Computed values

compound & symmetry & functional & remark & result \\
\hline
Ti2VCN2 & No. 44 & PET-OMAD-S (machine-learned potential) & - & shear modulus (Hill average) 168.7 GPa; Young's modulus (Hill average) 419.5 GPa; Poisson's ratio (Hill average) 0.243; longitudinal speed of sound in a polycrystal 9.395 km/s; transverse speed of sound in a polycrystal 5.471 km/s; elastic Debye temperature 863.3 K \\
Ag2SbAlTe4 & I-4 & BEEF-vdW & doubtful & electron effective mass 0.64 electron masses \\